Calculated properties

Within RPBE on rescaled r2SCAN geometries, a free-standing 0.84 nm thick (111) film of PtAl [P213] (12 atomic layers, unlike faces with the top one Pt-terminated and cut 0.87 Å above the next Al layer, 300 K, current along [10-1]) (remark: not checked against measurements) is found to have a Sharvin conductance per unit width with EF shifted by -0.2 eV of 3.91 G₀/nm, a Sharvin conductance per unit width with EF shifted by -0.1 eV of 3.47 G₀/nm, a Sharvin conductance per unit width with EF shifted by +0.1 eV of 2.12 G₀/nm and a Sharvin conductance per unit width with EF shifted by +0.2 eV of 2.51 G₀/nm.
Al(CH3)3 on a clean Cu(111) slab (adsorbed as the whole molecule, 1.14 per square nanometre) was studied in r2SCAN+rVV10 (remark: some Bader basins are ill defined), where its Bader net charge on the adsorbed molecule or its fragments equals 0.19 e.
Within GGA-PBEsol, Mo_2 cluster adsorbed on Ru(0001) (most favorable adsorption geometry found, cluster unreacted with the surface) (remark: the same calculation in r2SCAN+rVV10 missed its lab check) is found to have an Eb/n relative to isolated adatoms (positive = attractive) of -0.08 eV, an energy cost of splitting off one atom as an isolated adatom of -0.16 eV, an energy per atom relative to the bulk metal of 1.09 eV and a binding energy per atom relative to free atoms (positive = bound) of 6.03 eV.
CH3C(C)NCHC on Ni(111) was studied in optB88-vdW//rev-vdW-DF2 (remark: the same calculation in rev-vdW-DF2 missed its lab check), where its E_form (ref. CH4(g), NH3(g), H2(g)) equals 5.77 eV.
gaseous Al(SiH3)2⁺ (cation of: bis(silyl)aluminium) was studied in ωB97M-V//ωB97X-D3(BJ), where its multiplicity of the most stable spin state equals 1.
Within PBEsol (partly with r2SCAN force constants) + T-matrix and Boltzmann transport, a C interstitial defect (C_i) in wurtzite aluminum nitride (+2 charge state, 1 × 10²⁰ defects per cm³, excluding scattering by free carriers, isotropic average) (remark: the same calculation in r2SCAN missed its lab check on dopants that give free carriers; the defect's scattering is probably a little low; from a small supercell, whose images affect the defect strongly) is found to have a kL (T = 300 K, boundary scattering length 20 nm) of 24.6 W/m·K, a kL (T = 300 K, boundary scattering length 100 nm) of 45.2 W/m·K and a kL (T = 300 K, boundary scattering length 1000 nm) of 70.7 W/m·K.
Within HSE06 on r2SCAN geometries, an O atom (bonded to 1 In, 1 Ga and 1 Zn; 1.62 Å from the defect) at interstitial H (charge +1; as a hydroxyl; nearest metals Zn at 2.5 Å, In at 2.6 Å, In at 2.6 Å, In at 2.7 Å and Ga at 2.9 Å) in low-density non-crystalline InGaZnO4 (mass density 5.53 g/cm³) (remark: such values missed their lab check; a learned potential made the glass) is found to have a ¹⁷O NMR quadrupolar coupling parameter C_Q of 4.97 MHz.
the gas-phase reaction Sn(OEt)4 + H2O → Sn(OH)(OEt)3 + EtOH was studied in r2SCAN-D4//PBE0-D3(BJ) (remark: not checked against measurements), where its ΔH_298K for the reaction equals 5.7 kJ/mol.
CH2F2 on bare TiO2 anatase (101) (adsorbed as the whole molecule, 0.86 per square nanometre) was studied in rev-vdW-DF2//r2SCAN+rVV10 (remark: not checked against measurements), where its E_slab+ads − E_slab − E_ads,free equals -0.44 eV.
Within HSE06 on r2SCAN geometries, an In atom (bonded to 5 O; 3.42 Å from the defect) at an O vacancy holding one H (charge -1; as H on metal; the missing O was bonded to 1 In, 1 Ga and 2 Zn; nearest metals In at 1.9 Å, Ga at 1.9 Å, Zn at 2.4 Å, Zn at 2.4 Å and Zn at 3.4 Å) in amorphous multicomponent oxide with In, Ga and Zn cations in a mole ratio of 2:1:3 (remark: such values missed their lab check, which had only other elements; a learned potential made the glass; it may ionize in a larger cell; metals trap two of the electrons, and in HSE06 such forms are almost never as stable as charge +1) is found to have a QCC C_Q for In-115 of 266 MHz.
the aqueous-phase H⁺ dissociation step from HCO3⁻ to CO3²⁻ (ligand, in any protonation state: carbonate) was studied in PBE0-D3(BJ)/SMD//B3LYP-D4 with 12 explicit outer waters (remark: the method's mean absolute error on like measurements is 1.6 log units), where its ionisation constant pKa at 25 °C equals 9.8.
Si2H6 adsorbed on Ni/Si-terminated NiSi(111) precovered with 2.6 Si per nm² (1.16 nm² cell) was studied in rev-vdW-DF2, where its intramolecular Si–H bond length of the adsorbed species equals 1.50 angstrom and its length of the Si–Si bond in the adsorbed state equals 2.35 angstrom.
Within B2GP-PLYP-D3(BJ)//ωB97X-D3(BJ), the electron-attachment-induced fragmentation of vapor-phase HfOBr into HfBr⁻ and neutral O (remark: not checked against measurements) is found to have a minimum energy thermochemically required for the reaction at 0 K of 7.15 eV.
An In atom (bonded to 6 O; to 5 O without the defect; 2.81 Å from the defect) at an O vacancy (charge +2; the missing O was bonded to 3 In and 1 Ga; nearest metals Ga at 2.1 Å, In at 2.3 Å, In at 2.4 Å, In at 2.8 Å and Zn at 2.9 Å) in amorphous multicomponent oxide with In, Ga and Zn cations in a mole ratio of 3:2:1 was studied in LAK on r2SCAN geometries (remark: such values missed their lab check, which had only other elements; a learned potential made the glass; includes a lasting rearrangement of the glass), where its QCC C_Q for In-115 equals 161 MHz.
Al on a lattice site (AlAg) in elemental silver [Fm-3m, no. 225] was studied in r²SCAN (remark: the same calculation in PBEsol missed its lab check), where its one third of the trace of the isotropic elastic dipole tensor, Tr(P)/3 (positive if the defect expands the lattice) equals -1.6 eV.
HCO adsorbed on Ir(111) precovered with 1.9 (MeCp) per nm² (1.61 nm² cell) was studied in RPBE//rev-vdW-DF2 (remark: the same calculation in rev-vdW-DF2 missed its lab check on clean surfaces), where its E_form (ref. CH4(g), H2O(g), H2(g)) equals 1.97 eV.
an additional Cu atom in phosphosilicate glass (PSG) containing one P atom for every eight Si atoms (lowest-energy site per supercell, averaged over supercells) was studied in HSE06 on r2SCAN geometries (remark: not checked against measurements; the glass is a bond-switching model), where its (+2/+1) thermodynamic transition level above the valence band edge equals 1.19 eV and its (+1/−1) thermodynamic transition level above the valence band edge equals 4.60 eV.
aqueous [Ti(C2H5NO2)(OH)3(H2O)2]⁺ (distorted octahedral, singlet, ligand bound by 1 carboxyl O, protonated at amine N; ligand, in any protonation state: glycinate) was studied in B3LYP-D4/C-PCM with no outer waters, where its harmonic wavenumber of the highest-frequency mode equals 3825 cm⁻¹.
adsorbed SiHI3 on Co/Si-terminated CoSi(100) was studied in detailed balance with unit sticking on RPBE//rev-vdW-DF2 (remark: the same calculation in rev-vdW-DF2 missed its lab check on binding energies; an adsorbate has partly split; some starts fell apart, so it may be short-lived), where its log10 of the desorption rate constant in s⁻¹ at 200 °C equals 5.0, its log10 of the desorption rate constant in s⁻¹ at 300 °C equals 7.1 and its log10 of the desorption rate constant in s⁻¹ at 400 °C equals 8.6.
An O atom (bonded to 3 In and 1 Zn at 2.01 to 2.26 Å) in amorphous multicomponent oxide with In, Ga and Zn cations in a mole ratio of 2:2:1 (quenched structure 1, no defects) was studied in r2SCAN with semicore states (remark: such values missed their lab check; a learned potential made the glass), where its ¹⁷O NMR quadrupolar coupling parameter C_Q equals -1.42 MHz.
the reaction Pt(MeCp)* → Pt* + (MeCp)* on Si-terminated PtSi(011) (axes b < a < c) was studied in RPBE//rev-vdW-DF2 (remark: the saddle is mainly another motion than the bond's breaking), where its barrier height from the adsorbed reactant to the transition state equals 0.74 eV.
Within DLPNO-CCSD(T)/CBS//B3LYP-D4 plus ωB97M-V/SMD solvation, OH⁻-mediated Ge–Si bond scission in the SiGe model cluster GeH3-SiH3 in water (3 extra explicit H2O, [etchant] = 1 M, direct route, no adduct) (remark: this method missed its lab check; the change with temperature is unreliable; ωB97M-V's barriers for Ge and SiGe are far above those from measured etch rates) is found to have a per-bond log10 TST rate (rate in s⁻¹) for 1 M etchant at T = 80 °C of -6.6.
The reaction [CHO2]* + Ru(EtCp)2 → EtCp* + [CHO2]Ru(EtCp) (Ru(EtCp)2 = bis(ethylcyclopentadienyl)ruthenium) at a full inhibitor layer of HCOOH (bound by HCOOH + NH2* → CHO2* + NH3; 4.3 per nm²) on amorphous Si3N4 with 4.3×10¹⁴ cm⁻² NH2 and 4.3×10¹⁴ cm⁻² NH (supercell area 1.16 nm², p_gas = 10 Pa) was studied in transition-state theory on optB88-vdW//r2SCAN+rVV10 (remark: not checked against measurements; a higher saddle may lie on the way; from a constrained structure, not a true saddle; its edge-sharing tetrahedra may be unusually reactive; one patch of a glass that a learned potential made; the slab has a lower form; with estimated vibrations), where its log₁₀ of the net reaction rate per surface site (s⁻¹) at 150 °C, side reactions ignored equals -36.1, its log₁₀ of the net reaction rate per surface site (s⁻¹) at 250 °C, side reactions ignored equals -29.1 and its log₁₀ of the net reaction rate per surface site (s⁻¹) at 350 °C, side reactions ignored equals -24.6.
Within HISS, a defect pair of Au on a lattice site and C on a lattice site (AuSi–CSi) in diamond cubic silicon (net spin moment: 0 μB for charge +1, 1 μB for charge 0) (remark: this method missed its lab check) is found to have a (+1/0) thermodynamic transition level above the valence band edge of 0.35 eV and a (+1/0) thermodynamic transition level below the conduction band edge of 1.07 eV.